DFT results

Within r2SCAN+rVV10, the (0 1 1) surface of BaB2O4 (P21/c, #14) is found to have a surface energy per unit area of 0.73 J/m^2. Within r2SCAN meta-GGA, Pr4O5 (I4/m, #87) is found to have a K_0 of 119 GPa. The (1 0 0) surface of Mg2Zr3N5 (Immm, #71) was studied in DFT (PBEsol), where its surface energy per unit area equals 1.35 J/m^2. Within r2SCAN meta-GGA, HfTi2C2As (P63/mmc, #194) is found to have an E_form of -1.05 eV atom⁻¹. LiWO3 (P-1, #2) was studied in r2SCAN meta-GGA, where its calculated energy gap equals 1.32 eV. Within derived from HSE06, and from the study of self-trapping (r2SCAN, with the carrier's self-interaction removed), with any spin-orbit correction, K2(SH)(SeH) (Pm, #6) is found to have a calculated separation of the self-trapped hole level from the CBM (any SOC correction included in the gap) of 1.71 eV. Within r2SCAN meta-GGA, the (01-18) surface of ZnAl4 (R-3m, #166) is found to have a surface energy per unit area of 0.94 J/m^2. Within derived from HSE06, and from the study of doping limits (r2SCAN, against HSE06's band edges), Na2Zn3Sn2S8 (P-4, #81) is found to have an energy difference between the n-type and p-type doping limits of 0.96 eV. The (2 0 -1) surface of Sc2SiO5 (C2/c, #15) was studied in r2SCAN meta-GGA, where its E_vac − E_VBM equals 6.71 eV. The (2 0 1) surface of NiGaGe (Cmce, #64) was studied in RPA, on RPBE's structures, where its RPA adsorption energy of CO equals -0.96 eV. Within r2SCAN+rVV10, Li3TaSe4 (C2/c, #15) is found to have a net magnetization of 0.00 μB/atom. Within r2SCAN+U, Co3AsO8 (C2/m, #12) is found to have an elastic shear modulus of 82 GPa and a Young's modulus (Y) of 202 GPa.